Calculated properties

Y3AsS2 (Immm), neutral B interstitial, 30-atom cell | DFT-r2SCAN | electronic density of states near the Fermi level (within about 0.4 eV): 0.345 states/eV per atom
cubic Nb15Ru intermetallic (Pm-3m, no. 221) | HISS | electronic density of states near the Fermi level (within about 0.4 eV): 1.014 states/eV per atom
hexagonal ordered TaW0.5Mo0.5Se4 (P-6m2, no. 187), neutral missing Ta atom (VTa), calculated in a cell of 36 atoms | LAK | electronic density of states near the Fermi level (within about 0.4 eV): 0.328 states/eV per atom
tetragonal Mg9La17Y intermetallic (I4mm, no. 107) | r2SCAN+SOC | electronic density of states near the Fermi level (within about 0.4 eV): 1.157 states/eV per atom
tetragonal MgMoPt6 intermetallic (P4/mmm, no. 123), Al substituting for Mg (AlMg), 1-in-4 replacement | r2SCAN+SOC | electronic density of states near the Fermi level (within about 0.4 eV): 0.656 states/eV per atom
Sc8Si3Te4Se (R-3m), neutral Sc vacancy (next to 1 Se, 2 Si and 3 Te), 32-atom cell | DFT-PBEsol | electronic density of states near the Fermi level (within about 0.4 eV): 0.319 states/eV per atom
Sc4PAsBi2 (P2/m) | DFT-PBEsol | electronic density of states near the Fermi level (within about 0.4 eV): 0.398 states/eV per atom
Co2Si (Pnma), Fe substituting for Si, 1 in 8 | DFT-PBEsol | electronic density of states near the Fermi level (within about 0.4 eV): 0.985 states/eV per atom | spin polarization ratio near the Fermi energy: -4.94 % | total spin magnetic moment of the cell: 9.271 Bohr magnetons | largest local magnetic moment (spin contribution): 2.398 Bohr magnetons
rhombohedral Ti4Rh3 intermetallic (R-3, no. 148), neutral Ti-on-Rh antisite (TiRh), calculated in a cell of 28 atoms | optB88-vdW | electronic density of states near the Fermi level (within about 0.4 eV): 1.039 states/eV per atom
monoclinic La2ZnGa2 intermetallic (C2/m, no. 12), neutral H in an interstitial position (H_i), calculated in a cell of 30 atoms | DFT-r2SCAN | electronic density of states near the Fermi level (within about 0.4 eV): 0.538 states/eV per atom
tetragonal TiIr2In intermetallic (I4/mmm, no. 139), Hf substituting for Ti (HfTi), Hf doping level: 20% | rev-vdW-DF2 | electronic density of states near the Fermi level (within about 0.4 eV): 0.301 states/eV per atom
orthorhombic Sr2MgCu3As4 (strontium magnesium copper arsenide) (C222, no. 21), Au substituting for Cu (AuCu) (5-fold site), 1-in-9 replacement | DFT-PBEsol | electronic density of states near the Fermi level (within about 0.4 eV): 0.153 states/eV per atom
monoclinic HfTiMoSi6 (hafnium titanium molybdenum silicide) (P2, no. 3), Ta substituting for Ti (TaTi), 1-in-4 replacement | HISS | electronic density of states near the Fermi level (within about 0.4 eV): 0.205 states/eV per atom
CrWB8 (Pmmm) | DFT-PBEsol | electronic density of states near the Fermi level (within about 0.4 eV): 0.126 states/eV per atom | highest zone-center phonon frequency of the computed cell: 985.6 1/cm | mixing energy relative to CrB4 and WB4 in the Pnnm structure: 21.27 meV/atom
tetragonal CaFeCoC2 (calcium iron cobalt carbide) (I-4m2, no. 119), B substituting for C (BC), B doping level: 10% | DFT-r2SCAN | electronic density of states near the Fermi level (within about 0.4 eV): 0.394 states/eV per atom
hexagonal Ti2CoGa3 intermetallic (P6_3/mmc, no. 194) | DFT-PBEsol | electronic density of states near the Fermi level (within about 0.4 eV): 0.842 states/eV per atom | spin polarization ratio near the Fermi energy: 3.78 % | G_Hill: 96.64 GPa | VRH Young's modulus: 238.3 GPa | elastic modulus C11: 260.2 GPa | elastic modulus C12: 84.36 GPa
hexagonal NbW3CN3 (P-6m2, no. 187), Mo substituting for W (MoW), 1-in-9 replacement | DFT-r2SCAN | electronic density of states near the Fermi level (within about 0.4 eV): 0.340 states/eV per atom
rhombohedral YPt4Ga2Al intermetallic (R-3m, no. 166), In substituting for Al (InAl), 1-in-4 replacement | rMS-RPBEl | electronic density of states near the Fermi level (within about 0.4 eV): 0.285 states/eV per atom
A15 Mo3Ge (Pm-3n, no. 223), W substituting for Mo (WMo), W doping level: 4.17% | DFT-PBEsol | electronic density of states near the Fermi level (within about 0.4 eV): 0.504 states/eV per atom
orthorhombic V2Fe3Pt3 intermetallic (C222, no. 21) | DFT-PBEsol (remark: doubtful) | electronic density of states near the Fermi level (within about 0.4 eV): 0.827 states/eV per atom | spin polarization ratio near the Fermi energy: -38.67 % | largest local magnetic moment (spin contribution): 2.375 Bohr magnetons
NiAs-type IrSn (P6_3/mmc, no. 194) | r2SCAN+D3(BJ) | electronic density of states near the Fermi level (within about 0.4 eV): 0.382 states/eV per atom
trigonal CV2 (P-3m1, no. 164), Au substituting for vanadium (Au_V), 1-in-18 replacement | DFT-r2SCAN | electronic density of states near the Fermi level (within about 0.4 eV): 0.514 states/eV per atom
orthorhombic Ta5Ti3C8 (tantalum titanium carbide) (C222, no. 21), neutral missing C atom (VC) (site 3 of 3), calculated in a cell of 32 atoms | DFT-PBEsol | electronic density of states near the Fermi level (within about 0.4 eV): 0.299 states/eV per atom
TiNi (Cmcm) | DFT-HSE06 | electronic density of states near the Fermi level (within about 0.4 eV): 0.443 states/eV per atom